Calculated properties

When Y6Al2CrN3 (space group C2/m) is calculated with HSE06 (remark: not the ground state), the magnetization M is 0.4 μB/atom.
We ran vdW-DF2 on BaZrAs$_2$O$_8$ (space group #12) and found that its formation energy from the elements is -2.4 eV atom⁻¹.
We ran r2SCAN on NaLaTe2 (space group R-3m) and found that its formation energy from the elements is -1.7 eV atom⁻¹.
When Ba$_3$NiO$_4$ (space group #139) (in the Ba$_3$PtO$_4$ lattice) is calculated with r2SCAN, the calculated bandgap is 1.8 eV.
We ran r2SCAN on LiAgGa2Te4 (space group I-4) (remark: without LO-TO splitting) and found that its highest phonon wavenumber at q = 0 (without LO–TO splitting) is 314 cm-1.
When Mg$_3$Cd$_2$HgS$_6$ (space group #12) is calculated with PBEsol, the density is 3.999 g/cm^3, the average nearest-neighbor distance is 2.378 Å, the cell length a is 6.828 Å, the b lattice parameter is 11.78 Å, the cell length c is 7.453 Å and the conventional unit cell angle β is 107.0 degrees.
We ran r2SCAN on VRh$_2$Ni (space group #123) (remark: without LO-TO splitting) and found that its highest phonon wavenumber at q = 0 (without LO–TO splitting) is 256 cm-1.
When Al$_2$B$_3$N$_5$ (space group #119) (biaxial ε$_∥$ = +1%, (100) plane) is calculated with PBEsol, the calculated bandgap is 2.3 eV.
When Y$_2$Co$_2$RhSn (space group #12) is calculated with PET-OMat-S (machine-learned potential), the G$_H$ is 43.67 GPa, the Hill-averaged Young's modulus is 116.4 GPa, the ν (Hill average) is 0.333, the polycrystalline longitudinal sound velocity is 4.672 km s⁻¹, the transverse wave speed c$_T$ in a polycrystalline solid is 2.340 km s⁻¹ and the Debye temperature (elastic) is 298.5 K.
When Li3Lu3ZnAg2 (space group P-6) is calculated with HSE06, the DOS within ~0.4 eV of E$_F$ is 0.622 states/eV per atom, the Γ-point frequency of the computational cell's topmost phonon branch is 372.1 cm-1 and the energy of mixing ΔE$_{mix}$ (reference states: LiLuZn and LiLuAg, both in space group P-62m) is 1.043 meV/atom.
We ran EAM (force field) on ZrFe$_4$Au (space group #216) (-1.5% equibiaxial strain in (001), other strain components zero) and found that its frequency of the lowest Γ-point optical mode (negative values denote imaginary frequencies) is 134.7 cm-1.
Experimentally, SeO2 (P42/mbc) has a formation enthalpy of -230.1 kJ/mol (298 K). We ran HSE06 on SeO2 (space group Ama2) (remark: doubtful: it includes the strain energy of another functional's geometry) and found that its formation energy from the elements is -0.6 eV atom⁻¹.